SiH<sub>4</sub>(ads) → SiH<sub>3</sub>(ads) + H(ads) on Mo(110) at a N(CH<sub>3</sub>)<sub>2</sub> precoverage of 4.5 nm⁻², periodic surface cell of 1.12 square nanometres / rev-vdW-DF2 (remark: this method missed its lab check on clean surfaces' barriers; the layer rearranges into a higher form than its reference, and a lower one may exist; the clean surface's value is doubtful) / coverage-induced shift of the transition-state energy from its clean-surface value, both relative to the gas phase: 1.59 eV